{"formula": "bare α-Al2O3(0001)", "case": "surface Al atom (bonded to 3 O, and to O of the adsorbate; 0.5 Å above the adsorbate-free surface's top heavy atom) beside intact adsorbed HCHO, coverage 0.73 per nm²", "xc": "r2SCAN on r2SCAN+rVV10 geometries", "Bader atomic charge q(Al) in the electronic ground state [e]": 2.48, "Bader charge on core-ionised Al, counting the hole's positive charge [e]": 2.96}